{"compound": "SnIrSe", "space_group": "P2_1/c, No. 14", "method": "r²SCAN", "K/G": 1.65, "compressional wave velocity [km/s]": 4.74, "sound velocity v_T (shear mode) [km/s]": 2.74, "Debye sound velocity v_D [km/s]": 3.05, "Debye temperature [K]": 332, "minimum lattice thermal conductivity κ_min [W/(m·K)]": 0.76}